ordered Sr<sub>0.5</sub>Ca<sub>0.5</sub>Cu (space group R3m, No. 160)
functional: r2SCAN+rVV10
bulk modulus: 29 GPa